With r²SCAN, we obtain for SiC [F-43m, No. 216] (under uniaxial tension along [221], all other stress components relaxed) a volume change at 15% tensile strain of 11.9 %, a volume change at 17.5% tensile strain of 14.1 %, a volume change at 18.1% tensile strain of 14.7 %, a volume change at 18.8% tensile strain of 15.3 % and a volume change at 20% tensile strain of 16.5 %. With r2SCAN+rVV10, we obtain for Sb$_{2}$Te$_{3}$ [R-3m, No. 166] (tetradymite structure, stretched along [10-10] under uniaxial stress) (remark: past the first instability in r2SCAN+rVV10) a volume change at 20% tensile strain of 1.2 %, a volume change at 22.5% tensile strain of 1.3 %, a volume change at 23.5% tensile strain of 1.7 %, a volume change at 25% tensile strain of 2.2 % and a volume change at 27.5% tensile strain of 3.4 %. Calculations on Sn [I4$_{1}$/amd, No. 141] (β-Sn-type lattice, uniaxial tension in the [001] direction, transverse and shear stresses relaxed) with r²SCAN (remark: past the first instability in r2SCAN) yield a volume change at 5% tensile strain of 2.4 %, a volume change at 7.5% tensile strain of 3.5 %, a volume change at 10% tensile strain of 4.8 %, a volume change at 12.5% tensile strain of 6.0 %, a volume change at 15% tensile strain of 7.2 % and a volume change at 17.5% tensile strain of 8.3 %.